[rMGGAC] niobium tin sulfide (NbSn₂S₆) [No. 148], 2D form, 2-layer slab (remark: doubtful: the cells may differ in a second way, such as a distortion that only some of them made, so their differences needn't come from the stated change): WF = 5.96 eV
[PET-MAD-S 1.6 (machine-learned potential)] intermetallic Pt₃Pd₂Ga [No. 12]: GH = 53.03 GPa, E_Hill = 145.5 GPa, isotropic Poisson ratio (VRH) = 0.371, speed of sound (longitudinal, polycrystalline) = 4.022 km s⁻¹, transverse acoustic velocity vT in polycrystalline form = 1.819 km s⁻¹, elastic Debye temperature θD = 247.7 K
[PBEsol] Cd3Zn5Se4Te4 [R3m]: bulk elastic modulus = 51 GPa
[r2SCAN] lithium copper rhodium oxide (Li₂CuRhO₄) [No. 10], Al dopant on a Cu site, 1 of 4 replaced: electronic density of states near the Fermi level (within about 0.4 eV) = 0.288 states/eV per atom, spin polarization near EF = -31.22 %, total magnetization of the cell = 3.748 Bohr magnetons, maximum site-projected spin moment = 0.629 Bohr magnetons